formula	symmetry	method	remark	ΔH<sub>f</sub> [eV per atom]
Zr<sub>2</sub>NbSi<sub>2</sub> (zirconium niobium silicide)	#127	DFT-LDA	-	-0.9
Ge2 Si2 Ta1 W1	#123	optPBE-vdW	doubtful: it includes the strain energy of another functional's geometry	-0.1
LaScC (lanthanum scandium carbide)	#59	HSE	doubtful: it includes the strain energy of another functional's geometry	-0.4
Cl2 Si1 Sr3	#71	r²SCAN	-	-1.6